Simulation summary

Task: estimate the DFT (PBEsol) result for the (100) surface plane of Mo1 O4 Zr1 (Cmmm) (d_slab = 10.0 Å).
Answer: near-Fermi-level density of states (DOS, window half-width ≈ 0.2 eV) 0.431 states/eV per atom, spin polarization ratio near the Fermi energy 85.36 % and max. atomic spin moment ms 1.294 Bohr magnetons